DFT results

DFT-r2SCAN gives YIn2Sn in P4/mmm an Y 4d projected DOS at the Fermi level (states/eV per Y atom) of 0.49, an In 5s projected DOS at the Fermi level (states/eV per In atom) of 0.092, an In 5p projected DOS at the Fermi level (states/eV per In atom) of 0.30, a Sn 5s projected DOS at the Fermi level (states/eV per Sn atom) of 0.085 and a Sn 5p projected DOS at the Fermi level (states/eV per Sn atom) of 0.27.

DFT-r2SCAN gives Ta3PtN in P21/m an electric field gradient Vzz at N of 0.17 ×10²¹ V/m², an electric field gradient asymmetry η at the nitrogen nucleus of 0.35, a N quadrupolar coupling constant CQ (absolute value) of 0.084 MHz and a highest NQR transition frequency for N of 0.070 MHz.

DFT-r2SCAN predicts that Ta2W in Cmcm has an absorption cross section per unit volume of a small sphere in water from 400 to 700 nm of 14 μm²/μm³ and an absorption cross section per unit volume of a small sphere in water from 700 to 1350 nm of 5.4 μm²/μm³.

DFT-r2SCAN gives HfNb3Co8 in R3m (remark: metallic, and in good metals electrons carry most of the heat) a bulk-to-shear modulus ratio of 2.29, a longitudinal elastic wave velocity (vl) of 5.71 km/s, a vt of 3.00 km/s, a vm of 3.35 km/s, a T_Debye of 423 K and a κL,min of 1.2 W/(m·K).

DFT-r2SCAN predicts that PaIrPd2 in P4/mmm has a NN Pa–Ir separation of 2.84 angstrom and a closest Pd–Pd contact distance of 2.84 angstrom.

r2SCAN+U+rVV10 gives CsMoH2Br8 in P-1 an electron effective mass of 1.50 mₑ.

DFT-r2SCAN gives PtZn2Al6 in Immm a product of resistivity and electron mean free path along the least favourable axis of 18.0 ×10⁻¹⁶ Ω m².

DFT-r2SCAN gives Sc3Pt2Zn in P-3m1 a L* (CIELAB colour) of 72, an a* (CIELAB colour) of 3, a b* (CIELAB color) of 21 and a C* value in CIELAB color space of 21.

r2SCAN+U predicts that CsMnMo2O8 in C2/m has an energy separation to the next valence band of the same spin of 0.97 eV.

r2SCAN+rVV10 gives RbNaZn2Sb2 in P-3m1 an electric field gradient Vzz at Rb of -2.75 ×10²¹ V/m², an electric field gradient asymmetry η at the rubidium nucleus of 0.00, a Rb quadrupolar coupling constant CQ (absolute value) of 8.88 MHz, a highest NQR transition frequency for Rb of 4.44 MHz, an electric field gradient Vzz at Na of 0.044 ×10²¹ V/m² and an electric field gradient asymmetry η at the sodium nucleus of 0.00.

DFT-r2SCAN gives Ca5Si2As6 in Pbam a modulus of rigidity (G) of 31.3 GPa, a Young's modulus E of 78.2 GPa, a transverse contraction ratio of 0.25, a calculated density of 3.80 g cm⁻³, a K of 52.3 GPa and an A^U of 0.56.

DFT-r2SCAN gives Ta4RhSi in P4/mcc a closest Rh–Rh contact distance of 2.55 angstrom, a closest Si–Si contact distance of 2.55 angstrom and a NN Ta–Si separation of 2.67 angstrom.